{"compound": "lithia", "space_group": "Fm-3m", "system": "under 8 GPa", "measured": "Li2O (Fm-3m) at ambient pressure: band gap 8.0 eV (single crystal)", "method": "DFT-PBEsol", "theoretical band gap [eV]": 4.92}
{"compound": "tantalum mononitride", "space_group": "I41md", "measured": "TaN (ε, hexagonal B35): band gap 0 eV (a metal, no gap)", "method": "PBEsol0", "theoretical band gap [eV]": 1.46}